Calculated properties

reaction Ru(dmbd)(CO)3* → Ru(dmbd)(CO)2* + CO* on Ru(10-15) precovered with 1.2 dmbd per nm², 1.69 nm² cell, dmbd: 2,3-dimethylbutadiene | optB88-vdW//rev-vdW-DF2 (remark: the same calculation in rev-vdW-DF2 missed its lab check on clean surfaces' barriers; the clean surface was searched harder than the layer; only an estimate, as no saddle converged; it binds differently on the clean surface) | ΔEa,app (covered − clean), with gas-phase reference states 0.62 eV
elementary step BH3* → BH2* + H* on Cl-covered Ir(111) with 7.8 preadsorbed Cl atoms per nm², periodic surface cell of 1.03 square nanometres | r2SCAN+rVV10//rev-vdW-DF2 (remark: the same calculation in rev-vdW-DF2 missed its lab check on clean surfaces' barriers; the search may have missed a lower arrangement of the layer; the saddle is mainly another motion than the bond's breaking; the clean surface's value is doubtful; further bonds break past the saddle) | ΔEa,app (covered − clean), with gas-phase reference states 1.27 eV
reaction HCHO* → HCO* + H* on Mo(110) with 1.1 toluene per nm² preadsorbed, periodic surface cell of 1.75 square nanometres | RPBE//rev-vdW-DF2 (remark: the clean surface's cell may differ in width) | ΔEa,app (covered − clean), with gas-phase reference states 0.00 eV
reaction Rh(cod)(Cp)* → Rh(Cp)* + cod* on Rh(211) precovered with 7.3 CO per nm², 1.78 nm² cell, cod: 1,5-cyclooctadiene | RPBE//rev-vdW-DF2 (remark: the barrier may be far too high, as the path may not begin at the reactant's lowest pose; DFT didn't follow the whole path; the clean surface's value is doubtful) | ΔEa,app (covered − clean), with gas-phase reference states 3.28 eV